Q: What does HSE06@PBE give for Cd2S3Zn (I-4m2)?
A: The calculated band gap is 2.31 eV.